First-principles data

| Compound | Symmetry | Method | Cell volume per atom [Å^3/atom] |
|---|---|---|---|
| K3Cu3Sb2 | R-3m, No. 166 | r2SCAN+rVV10 | 27.4 |
| CsYCu2P2 | P-3m1 | BEEF-vdW | 22.5 |